Crystal	Symmetry	Method	Result
Y2Ta3C5	R-3m	GGA-PBE	density 10.16 g/cm³; energy above competing phases -8 meV/atom; cohesive energy 7.74 eV/atom; states at Fermi level 0.28 per eV per atom
Pt₄AgHg₃	I4/mmm, no. 139	r²SCAN	density 17.98 g/cm³; energy above competing phases 68 meV/atom; cohesive energy 3.40 eV/atom; states at Fermi level 0.33 per eV per atom
CdFeF₄	P2/c, no. 13	r2SCAN+U	density 5.40 g/cm³; energy above competing phases 27 meV/atom
Gd2OCl4	P21/m	r2SCAN+rVV10	density 5.28 g/cm³; energy above competing phases 51 meV/atom; cohesive energy 5.35 eV/atom